First-principles data

According to r2SCAN meta-GGA, Ca3Zn2In (Cmmm) has a minimum calcium–zinc bond distance d_min of 3.17 Å and a minimum calcium–indium bond distance d_min of 3.22 Å.
According to r2SCAN+rVV10, Hg9O2F14 (P-3) has a minimum mercury–fluorine bond distance d_min of 2.14 Å and a minimum mercury–oxygen bond distance d_min of 2.14 Å.
At the r2SCAN meta-GGA level, PaTc2Ga (P4/mmm) shows a minimum protactinium–technetium bond distance d_min of 2.81 Å and a minimum technetium–gallium bond distance d_min of 2.81 Å.
At the r2SCAN meta-GGA level, YPdAl4Ge2 (R-3m) shows a minimum palladium–aluminum bond distance d_min of 2.51 Å, a minimum aluminum–germanium bond distance d_min of 2.58 Å and a minimum yttrium–germanium bond distance d_min of 2.96 Å.
At the r2SCAN+U level, CuTiF6 (C2/c) shows a minimum titanium–fluorine bond distance d_min of 1.86 Å and a minimum copper–fluorine bond distance d_min of 1.90 Å.
According to r2SCAN meta-GGA, Ta4NbRh (Cmmm) has a minimum tantalum–niobium bond distance d_min of 2.79 Å and a minimum tantalum–rhodium bond distance d_min of 2.79 Å.
At the r2SCAN+rVV10 level, BiZr2Se6 (C2/m) shows a minimum zirconium–selenium bond distance d_min of 2.68 Å and a minimum bismuth–selenium bond distance d_min of 2.88 Å.
At the r2SCAN meta-GGA level, TmMn6Ge6 (P6/mmm) shows a minimum manganese–germanium bond distance d_min of 2.51 Å, a shortest Ge–Ge bond length of 2.54 Å and a minimum thulium–germanium bond distance d_min of 2.79 Å.
According to r2SCAN+U+rVV10, Cs3CoO3 (Cmcm) has a minimum cobalt–oxygen bond distance d_min of 1.77 Å and a minimum cesium–oxygen bond distance d_min of 2.88 Å.
According to r2SCAN meta-GGA, LaIrGa2 (P21/m) has a minimum iridium–gallium bond distance d_min of 2.59 Å and a minimum lanthanum–iridium bond distance d_min of 2.96 Å.
According to r2SCAN+rVV10, AgCuSn2Se4 (Fmm2) has a minimum copper–selenium bond distance d_min of 2.40 Å, a minimum silver–selenium bond distance d_min of 2.64 Å and a minimum tin–selenium bond distance d_min of 2.66 Å.
According to r2SCAN meta-GGA, CaScRh4 (F-43m) has a shortest Rh–Rh bond length of 2.61 Å, a minimum scandium–rhodium bond distance d_min of 3.06 Å and a minimum calcium–rhodium bond distance d_min of 3.07 Å.